Computed values

crystal	space group	system	method	remark	result
trigonal HfZrCN	P3m1, No. 156	neutral C vacancy, 36-atom supercell, elemental reference states	PBE	doubtful: it includes the strain energy of another functional's geometry	energy of formation 0.7 eV
chromium (Cr)	-	film with its surfaces parallel to the (111) planes, approximately 7 Å thick, with Mo on the outermost Cr sites	PBEsol	-	average distance from each atom to its closest neighbor 2.398 Å; thickness excluding van der Waals radii 6.462 Å; d_NN between a substituted site and the rest of the film 2.408 Å